DFT results

Q: What does HSE06 give for WC-type zirconium monotelluride (-0.75% uniaxial strain along [11-20]) (remark: without LO-TO splitting)?
A: The highest optical phonon frequency at Γ is 213 cm-1.

Task: estimate the r2SCAN result for Ga4In2PAs5 (Pmm2).
Answer: atomic volume 24.1 Å³ per atom